We ran RPBE on r²SCAN+rVV10 geometries on one Ru atom on free-standing monolayer 1H-MoS2 with three empty S columns about one ring (remark: not checked against measurements; assumes that the spin changes freely; leaving the opening costs more) and found that its out-of-plane migration barrier through the layer from the landing site is 1.27 eV.
When Pt single atom on defective free-standing 1H-MoSe2 monolayer with one missing Mo atom is calculated with RPBE on r²SCAN+rVV10 geometries (remark: not checked against measurements; leaving the opening costs more), the out-of-plane migration barrier through the layer from the landing site is 0.16 eV.
When single Al atom on freestanding 1H-WSe2 monolayer with two adjacent Se vacancies in the top Se layer is calculated with rev-vdW-DF2 on r²SCAN+rVV10 geometries (remark: not checked against measurements), the through-sheet diffusion barrier from above, starting at the landing site is 2.76 eV and the bottom-to-top penetration barrier (E_b) from the as-landed adsorbed state is 1.84 eV.
We ran rev-vdW-DF2 on r²SCAN+rVV10 geometries on single indium adatom on suspended monolayer SnS2 (1T polytype) without defects (remark: not checked against measurements; may not be converged) and found that its out-of-plane migration barrier through the layer from the landing site is 3.23 eV and its penetration barrier through the sheet from the most stable site is 3.26 eV.
We ran RPBE on r²SCAN+rVV10 geometries on a single Ag atom on free-standing graphene with a mono-H-terminated divacancy (4 rim atoms, one H each) (remark: not checked against measurements) and found that its out-of-plane migration barrier through the layer from the landing site is 2.67 eV.
We ran rev-vdW-DF2 on r²SCAN+rVV10 geometries on Cs/h-BN free-standing monolayer with a pentagon-heptagon grain boundary, tilt angle 21.8°, homoelemental B-B bonds (one Cs atom) (remark: not checked against measurements) and found that its through-sheet diffusion barrier from above, starting at the landing site is 9.46 eV and its bottom-to-top penetration barrier (E_b) from the as-landed adsorbed state is 9.58 eV.
When one tantalum atom on an unsupported 1T-phase TiS2 monolayer with one sulfur vacancy on the upper side is calculated with HSE06+rVV10 on r²SCAN+rVV10 geometries (remark: not checked against measurements; the atom pulls one of the sheet's from its place; a trap on the path costs more to leave; from below, a trap on the path costs more to leave; assumes that the spin changes freely), the through-sheet diffusion barrier from above, starting at the landing site is 1.10 eV and the bottom-to-top penetration barrier (E_b) from the as-landed adsorbed state is 0.65 eV.
We ran RPBE on r²SCAN+rVV10 geometries on Cr/GaSe monolayer with one upper-face Se monovacancy (one Cr atom, no substrate) (remark: not checked against measurements; a trap on the path costs more to leave; from below, a trap on the path costs more to leave; the highest hop lies on one face, not in the crossing; leaving the opening costs more) and found that its through-sheet diffusion barrier from above, starting at the landing site is 1.20 eV and its bottom-to-top penetration barrier (E_b) from the as-landed adsorbed state is 0.29 eV.
When one Ru atom on free-standing monolayer 1T-TiS2 with one S vacancy in the upper face is calculated with RPBE on r²SCAN+rVV10 geometries (remark: not checked against measurements), the through-sheet diffusion barrier from above, starting at the landing site is 1.11 eV and the bottom-to-top penetration barrier (E_b) from the as-landed adsorbed state is 1.52 eV.
When Y/GaS monolayer with one upper-face S monovacancy (one Y atom, no substrate) is calculated with RPBE on r²SCAN+rVV10 geometries (remark: not checked against measurements; a trap on the path costs more to leave; from below, a trap on the path costs more to leave; the highest hop lies on one face, not in the crossing; leaving the opening costs more), the through-sheet diffusion barrier from above, starting at the landing site is 1.16 eV and the bottom-to-top penetration barrier (E_b) from the as-landed adsorbed state is 0.49 eV.
When one Ag atom on free-standing monolayer h-BN with a four-atom hole (one B and its three neighbours) is calculated with RPBE on r²SCAN+rVV10 geometries (remark: not checked against measurements; leaving the opening costs more), the out-of-plane migration barrier through the layer from the landing site is 0.25 eV.
We ran r²SCAN+rVV10 on one Ir atom on free-standing pristine monolayer 1H-MoS2 (remark: not checked against measurements) and found that its out-of-plane migration barrier through the layer from the landing site is 3.20 eV.